Calculated properties

Q: What does DFT-PBEsol give for Co$_3$Cu (space group P$\bar{6}$m2, #187) ((0001) plane strained biaxially by +1.6%, remaining dimensions unchanged)?
A: The average nearest-neighbor distance is 2.443 Å, the minimum first-shell distance around Cu is 2.501 Å and the distance from copper to the furthest atom in its first coordination sphere is 2.543 Å.

Task: estimate the DFT-r2SCAN result for Co$_4$Cu$_3$ (space group I4/mmm, #139) (at the lattice parameters of Co$_4$Pt$_3$).
Answer: average nearest-neighbor distance 2.569 Å and mean Cu-site bond distance (CN = 12) 2.656 Å

Q: What does DFT-HSE06 give for Li$_2$HgGeS$_2$Se$_2$ (space group Fmm2, #42) ((001) plane strained biaxially by +2%, remaining dimensions unchanged)?
A: The average nearest-neighbor distance is 2.381 Å, the minimum first-shell distance around S is 2.239 Å and the distance from sulfur to the furthest atom in its first coordination sphere is 2.674 Å.

Task: estimate the DFT-PBEsol result for RbFeF6 (space group R-3) (on the lattice of KFeF6).
Answer: average nearest-neighbor distance 1.902 Å and mean Rb-site bond distance (CN = 12) 2.899 Å

Task: estimate the DFT-r2SCAN result for ZrPtSi (space group Pnma) (+2% uniaxial strain along [001], other dimensions held).
Answer: average nearest-neighbor distance 2.594 Å, minimum first-shell distance around Pt 2.503 Å and distance from platinum to the furthest atom in its first coordination sphere 2.558 Å

Q: What does DFT-r2SCAN give for La2Cu2AlGa5 (space group Amm2) (+2.4% uniaxial strain along [001], other dimensions held)?
A: The average nearest-neighbor distance is 2.614 Å, the minimum first-shell distance around Al is 2.461 Å and the distance from aluminum to the furthest atom in its first coordination sphere is 2.686 Å.

Q: What does DFT-r2SCAN give for V$_4$Co$_5$Bi$_5$ (space group I$\bar{4}$, #82) (at the lattice parameters of V$_4$Co$_5$Sb$_5$)?
A: The average nearest-neighbor distance is 2.374 Å and the mean first-shell distance ⟨R⟩ for the Bi site is 2.713 Å.

Q: What does HSE06+D3 give for CCl$_3$F$_3$Si (space group C2/m, #12) (+2.4% strain along [100], no Poisson relaxation)?
A: The average nearest-neighbor distance is 1.669 Å, the minimum first-shell distance around Cl is 2.008 Å and the distance from chlorine to the furthest atom in its first coordination sphere is 2.009 Å.

Task: estimate the DFT-r2SCAN result for Ba3SrNb2O9 (space group P-3m1) (+6.75% shear strain between [0001] and [11-20]).
Answer: average nearest-neighbor distance 2.150 Å, minimum first-shell distance around Nb 1.875 Å and distance from niobium to the furthest atom in its first coordination sphere 1.912 Å

Task: estimate the DFT-r2SCAN result for Pd$_8$Sn$_2$Bi (space group C2/m, #12) (+1.6% strain along [100], no Poisson relaxation).
Answer: average nearest-neighbor distance 2.695 Å, minimum first-shell distance around Sn 2.670 Å and distance from tin to the furthest atom in its first coordination sphere 2.773 Å

Q: What does DFT-r2SCAN give for Co$_2$SiGe (space group P2$_1$, #4) (at the lattice parameters of Ru$_2$SiGe)?
A: The average nearest-neighbor distance is 2.311 Å and the mean Co-site bond distance (CN = 13) is 2.748 Å.

Task: estimate the r2SCAN+rVV10 result for Cu$_2$MoSe$_4$ (space group I$\bar{4}$2m, #121) (applied [100]–[001] shear of +1.2%).
Answer: average nearest-neighbor distance 2.375 Å, minimum first-shell distance around Mo 2.364 Å and distance from molybdenum to the furthest atom in its first coordination sphere 2.365 Å

Q: What does DFT-r2SCAN give for V$_2$Ru$_3$Ir$_3$ (space group R$\bar{3}$m, #166) (applied [0001]–[11$\bar{2}$0] shear of +1.8%)?
A: The average nearest-neighbor distance is 2.663 Å, the minimum first-shell distance around Ru is 2.663 Å and the distance from ruthenium to the furthest atom in its first coordination sphere is 2.703 Å.

Task: estimate the DFT-r2SCAN result for CuAl2O4 (space group Fd-3m) (+1% uniaxial strain along [001], other dimensions held).
Answer: average nearest-neighbor distance 1.917 Å, minimum first-shell distance around Al 1.910 Å and distance from aluminum to the furthest atom in its first coordination sphere 1.915 Å

Task: estimate the DFT-r2SCAN result for WMo$_3$O$_8$ (space group Immm, #71) (at the lattice parameters of WTi$_3$O$_8$).
Answer: average nearest-neighbor distance 1.928 Å and mean Mo-site bond distance (CN = 6) 1.997 Å

Q: What does DFT-PBEsol give for Ag2ZnSnSeTe3 (space group Cm) (on the lattice of Ag2ZnSnSTe3)?
A: The average nearest-neighbor distance is 2.557 Å and the mean Se-site bond distance (CN = 4) is 2.537 Å.

Task: estimate the DFT-r2SCAN result for NiCu$_2$Al$_4$ (space group Cmmm, #65) (at the lattice parameters of IrCu$_2$Al$_4$).
Answer: average nearest-neighbor distance 2.531 Å and mean Ni-site bond distance (CN = 12) 2.651 Å

Q: What does DFT-r2SCAN give for Y$_3$CuSe$_6$ (space group P$\bar{1}$, #2) (+3% strain along [001], no Poisson relaxation)?
A: The average nearest-neighbor distance is 2.640 Å, the minimum first-shell distance around Y is 2.856 Å and the distance from yttrium to the furthest atom in its first coordination sphere is 3.067 Å.

Q: What does DFT-r2SCAN give for NaAuH$_2$S$_2$ (space group Pm, #6) (at the lattice parameters of NaAgH$_2$S$_2$)?
A: The average nearest-neighbor distance is 1.764 Å and the mean Au-site bond distance (CN = 3) is 2.508 Å.

Task: estimate the r2SCAN+D3(BJ) result for sudovikovite (platinum diselenide) (applied [1$\bar{1}$00]–[11$\bar{2}$0] shear of +3.6%).
Answer: average nearest-neighbor distance 2.500 Å, minimum first-shell distance around Se 2.500 Å and distance from selenium to the furthest atom in its first coordination sphere 2.529 Å

Q: What does DFT-PBEsol give for Sc$_2$TeS (space group R$\bar{3}$m, #166) (at the lattice parameters of Y$_2$TeS)?
A: The average nearest-neighbor distance is 2.790 Å and the mean Sc-site bond distance (CN = 3) is 2.675 Å.

Task: estimate the DFT-PBEsol result for MnPtCo$_3$Ni$_3$ (space group Amm2, #38) ((010) plane strained biaxially by +1.5%, remaining dimensions unchanged).
Answer: average nearest-neighbor distance 2.501 Å, minimum first-shell distance around Mn 2.502 Å and distance from manganese to the furthest atom in its first coordination sphere 2.636 Å

Task: estimate the DFT-r2SCAN result for Ba$_3$Ag$_2$Sb$_4$ (space group C2/m, #12) (applied [001]–[010] shear of +3%).
Answer: average nearest-neighbor distance 3.034 Å, minimum first-shell distance around Ba 3.572 Å and distance from barium to the furthest atom in its first coordination sphere 3.869 Å

Task: estimate the DFT-r2SCAN result for CaPt$_2$Au$_4$ (space group I4/mmm, #139) (+2.4% strain along [110], no Poisson relaxation).
Answer: average nearest-neighbor distance 2.807 Å, minimum first-shell distance around Pt 2.730 Å and distance from platinum to the furthest atom in its first coordination sphere 2.886 Å